According to r2SCAN ΔSCF on r2SCAN+rVV10 geometries, a surface N atom (bonded to H and Si, and to V of the adsorbate; donating an H bond to N; level with the adsorbate-free surface's top heavy atom) beside the adsorbed product of the step N-H* + VO(OiPr)3 → N-VO(OiPr)2* + iPrOH on β-Si3N4(0001) termination carrying 6.0 NH2 + 6.0 NH per nm² (adsorbed at an areal density of 0.67/nm²) (remark: its lab check passed, but had no case like this; the product may have lower forms) has a core-level N 1s binding energy (from the vacuum level of the adsorbate-free surface, calibrated to one measured line) of 401.01 eV, a core-level N 1s binding-energy shift (relative to the substrate's own line) of 0.59 eV, an initial-state part of the N 1s shift (relative to the substrate's own line) of 0.75 eV and a final-state (screening) part of the N 1s shift (relative to the substrate's own line) of -0.16 eV.

According to r2SCAN ΔSCF on r2SCAN+rVV10 geometries, an N atom (in C2H6N; bonded to 2 C, and to Si of the surface) of reacted Zr(NMe2)4 (split into C6H18FN3Zr (with F from the slab, on O and Si) and C2H6N (on Si)) on F-covered α-cristobalite SiO2(101) (F coverage = 4.9 nm⁻²) (adsorbed at an areal density of 0.61/nm²) (remark: its lab check passed, but had no case like this; other products may be lower) has a core-level N 1s binding energy (from the vacuum level of the adsorbate-free surface, calibrated to one measured line) of 405.16 eV.